Simulation summary

At the r2SCAN level, YBS3 (P21/c, monoclinic) shows a bulk modulus of 60 GPa. At the r2SCAN level, Pt2AgB (Cmcm, orthorhombic) shows a width of hyperbolic range of 0.01 eV and a mean interband ε2 from 800 to 2500 nm of 27. At the r2SCAN level, La3AgSn3 (C2/m, monoclinic) shows a nearest neighbours (Ag–Sn) of 2.81 Å, a nearest neighbours (Sn–Sn) of 2.99 Å and a nearest neighbours (La–Sn) of 3.27 Å. At the r2SCAN level, Ca5CuGa4 (P4/mmm, tetragonal) shows a states at the Fermi level per eV per atom of its element (Ca 3d) of 0.36, a states at the Fermi level per eV per atom of its element (Cu 3d) of 0.060, a states at the Fermi level per eV per atom of its element (Ga 4s) of 0.040 and a states at the Fermi level per eV per atom of its element (Ga 4p) of 0.50. At the r2SCAN+rVV10 level, BaOs2O8 (C2/m) shows a largest spin moment within a sphere of 0.28 μB. At the r2SCAN level, EuSi2O2N2 (P1) shows a bulk over shear modulus of 1.70, a longitudinal sound speed of 6.50 km/s, a transverse sound speed of 3.74 km/s, a mean sound speed of 4.15 km/s, a Debye temperature of 527 K and a minimum lattice thermal conductivity of 1.4 W/(m K). According to r2SCAN, MgNiGe3 (Cmmm) has a volume of 17.2 Å³/atom. According to r2SCAN+rVV10 shifted to the HSE06 gap, C6H16N6NiS2 (P-1, triclinic) has a refractive index at long wavelengths of 1.77, an electronic permittivity of 3.14, a refractive index at 589 nm of 1.80, a birefringence at long wavelengths of 0.286, a birefringence at 589 nm of 0.316 and a Abbe number of 32. At the r2SCAN level, HoNi4P2 (P42/mnm, tetragonal) shows a states at the Fermi level per eV per atom of its element (Ho 5d) of 0.51, a states at the Fermi level per eV per atom of its element (Ni 3d) of 0.84 and a states at the Fermi level per eV per atom of its element (P 3p) of 0.38. According to r2SCAN+rVV10 shifted to the HSE06 gap, KBiMgBr6 (P312, trigonal) has a refractive index at 589 nm (across c) of 2.06 and a refractive index at 589 nm (along c) of 1.99. According to r2SCAN, ScTiCu4ZnGa (P4/mmm) has a mean Bader charge (Sc) of 1.52 e, a mean Bader charge (Ti) of 1.36 e, a mean Bader charge (Cu) of -0.64 e, a mean Bader charge (Zn) of -0.19 e and a mean Bader charge (Ga) of -0.12 e. According to r2SCAN+U, Rb2Co2O3 (Pnma, orthorhombic) has an electron effective mass of 0.82 m_e.